compound; symmetry; system; functional; remark; result
gaseous Si(NMe2)2; -; name: bis(dimethylamido)silicon; binary-encounter-Bethe (BEB) theory on Hartree-Fock orbitals with an ωB97M-V threshold; this method missed its lab check; peak total electron-impact ionisation cross-section 18.7 Å²
AlN(10-10), with one F on each top Al and one H on each top N; -; reacted SiH2Cl2 (split into ClFH2Si (with F from the slab, with no bond to the surface) and Cl (on Al)), coverage 1.08 × 10¹⁴ cm⁻²; r2SCAN on r2SCAN+rVV10 geometries; other products may be lower; adsorption-induced vacuum level shift ΔE_vac (relative to the surface without adsorbate) -0.69 eV
near-interface Si dangling bond (back bonds: 2 N, 1 O) in Si4O5N2 on Si(001); -; 1.9 Å into the amorphous Si4O5N2 from interface 1, total charge 0, reaction: Si-Cl + H2O → Si-OH + HCl; r2SCAN; "one path at one site in one model; more than one step, with one saddle converged; not checked against measurements"; "barrier for the forward reaction 1.71 eV; reverse reaction barrier 2.10 eV"
amorphous In-Ga-Zn oxide (In:Ga:Zn = 1:4:1); -; "Ga atom (bonded to 4 O; 4.00 Å from the defect) at an O vacancy holding one H (charge -1; as H on metal; the missing O was bonded to 3 Ga and 1 Zn; nearest metals Ga at 1.5 Å, Ga at 1.8 Å, Zn at 2.2 Å, Ga at 2.4 Å and Zn at 3.4 Å)"; LAK on r2SCAN geometries; "such values missed their lab check; a learned potential made the glass; it may ionize in a larger cell; metals trap two of the electrons, and in HSE06 such forms are almost never as stable as charge +1"; quadrupole interaction constant C_Q of the ⁷¹Ga nucleus 18.7 MHz
adsorbate-free Al(111); -; "surface Al atom (bonded to 7 Al, and to C of the adsorbate; 0.3 Å above the adsorbate-free surface's top heavy atom) beside the adsorbed product of the step CoCp2 → Co(C5H5)* + C5H5*, coverage 0.91 × 10¹⁴ cm⁻²"; r2SCAN+rVV10; the product may have lower forms; "smallest bonded Al–Al distance 2.76 Å; Al-Al bond length (max) 2.99 Å; d(Al–C_ads) 2.31 Å"
NH/TiN(111) (1 ML, bulk-continuation N sites); -; "surface N atom (bonded to 3 Ti, and to B of the adsorbate; 0.1 Å above the adsorbate-free surface's top heavy atom) beside the adsorbed product of the step N-H* + BCl3 → N-BCl2* + HCl, coverage 1.08 × 10¹⁴ cm⁻²"; PBEsol ΔSCF on r2SCAN+rVV10 geometries; "its lab check passed, but had no case like this; an idealized termination; the product may have lower forms"; "N 1s core-level binding energy (CLBE, Fermi-level reference, aligned to one measured peak) 396.93 eV; binding energy offset of the nitrogen 1s photoemission peak from the substrate's own peak -0.51 eV"
InN (P63mc) with Si on 1.39% of the In sites (4.5×10²⁰ cm⁻³); -; periodic array of neutral dopants, at the undoped r2SCAN lattice, no spin-orbit coupling; LAK on r2SCAN geometries; not checked against measurements; EF − EC 1.168 eV
Ag at the coincidence-site interface formed by Ru(0001) and WC-structure TaN(0001) with N termination; -; 1 solute per 1.01 nm², 16:13 surface unit cell match, twist angle 13.9°, TaN strain 2.2% and 2.2%; r2SCAN; "not checked against measurements; an idealized interface, with no sites tried inside the TaN"; energy change on moving the solute from a substitutional site in bulk Ru to the most stable segregation site -1.01 eV
am-SiO2 with a surface F concentration of 4.1 at./nm²; -; "C atom (bonded to H, 2 C and Hf; one of 5 alike) of intact adsorbed HfCp(NMe2)3, coverage 0.69 × 10¹⁴ cm⁻²"; r2SCAN on r2SCAN+rVV10 geometries; "one small patch, and a learned potential made the glass; the surface is metastable, as it has a lower form"; "Q_Bader of C (ground state) -0.21 e; C Bader charge (core-hole state, incl. hole charge) -1.31 e; adsorbate Bader electron gain in the core-hole state (overstates charge transfer) 0.07; range of initial-state C 1s core-level shifts among like atoms (max − min) 0.17 eV"
amorphous Ga-Zn oxide (Ga:Zn = 1:1); -; "O atom (of a hydroxyl; neighbours Ga at 1.90 Å (which has 5 O), Zn at 2.02 Å (4 O); H at 0.973 Å; 0.97 Å from the defect) at interstitial H (charge +1; as a hydroxyl; nearest metals Ga at 2.4 Å, Ga at 2.4 Å, Zn at 2.5 Å, Zn at 2.6 Å and Zn at 2.9 Å), 1 eV broadening, energy scale calibrated to ZnO's measured peak"; LAK with a full core hole on r2SCAN geometries; "such values missed their lab check; a learned potential made the glass"; "E_onset (O K-edge, σ = 0.25 Mb) 533.68 eV; center of gravity of the O K-edge absorption from 528 to 548 eV 539.78 eV; O K-edge XAS peak position (1st of 2 peaks) 535.7 eV; photon energy of O K-edge absorption peak 2 of 2 539.5 eV"
fluorite CaF2; -; Pb dopant on a Ca site; r2SCAN; -; "dNN(Pb–F) at q = +2 2.20 Å; displacement of Pb from the lattice site in charge state +2 0.00 Å; dNN(Pb–F) at q = -2 2.52 Å; displacement of Pb from the lattice site in charge state -2 0.37 Å; dNN(Pb–F) at q = -3 2.51 Å; displacement of Pb from the lattice site in charge state -3 0.73 Å"
wurtzite GaN; P63mc; Ge on Ga's site next to Li on Ga's site, charge +1, spin 1, about C1 symmetry, nucleus: Ga with 4 N at 1.93 to 1.95 Å, 1.95 Å from the atom with the most spin; PBEsol on HSE06 geometries; -; "⁶⁹Ga quadrupolar coupling constant CQ 11.0 MHz; N↑ − N↓ in the atom's Voronoi cell -0.001 electrons"
Si dangling bond back-bonded to three O atoms near the interface of SiO2 on Si0.5Ge0.5(001) strained to Si; -; 3.6 Å into the amorphous SiO2 from interface 2, total charge 0, reaction: Si-H + H′2 → Si-H′ + HH′; r2SCAN + harmonic transition-state theory; "one path at one site in one model; an end point may not be fully relaxed; only H's modes are counted; no tunnelling; the same calculation in HSE06 missed its lab check"; "forward-rate isotope ratio, H over D, at T = 125 °C 2.1; forward-rate isotope ratio, H over D, at T = 400 °C 2.0"
amorphous In-Ga-Zn oxide (In:Ga:Zn = 1:1:4); -; "O atom (bonded to 2 In and 2 Zn; 2.90 Å from the defect) at an O vacancy holding two H (charge 0; as two H on metals; the missing O was bonded to 2 In and 2 Zn; nearest metals In at 2.0 Å, Zn at 2.1 Å, Zn at 2.2 Å, In at 2.9 Å and Ga at 3.1 Å)"; r2SCAN; "such values missed their lab check; a learned potential made the glass"; "C_Q(¹⁷O) -3.66 MHz; quadrupolar asymmetry 0.74"
amorphous Hf0.5Zr0.5O2/amorphous SiO2 heterostructure; -; "Si atom (bonded to 3 O at 1.60 to 1.65 Å and 1 Si at 2.58 Å; 1.4 Å from the defect's centre; 3.4 Å into the amorphous SiO2 from the interface) at an O vacancy (charge 0; 3.1 Å into the amorphous SiO2 from the interface) in a stack"; HSE06 ΔSCF; "atoms' shifts narrowly missed their lab check; one small model of the interface; the frozen core made Si's shifts 12% too large in test molecules"; Si 2p core-level shift (CLS) referenced to the same atom in the defect-free cell -0.58 eV
Cr adsorbed on a freestanding phosphorene monolayer; -; -; r2SCAN+rVV10 + spin-orbit coupling; "the same atoms are lower as another defect; such values missed their lab check"; "E(0/+) - E_VBM 0.44 eV; E_CBM - E(0/+) 0.59 eV; absolute (+1/0) transition level (vacuum level = 0) -4.76 eV"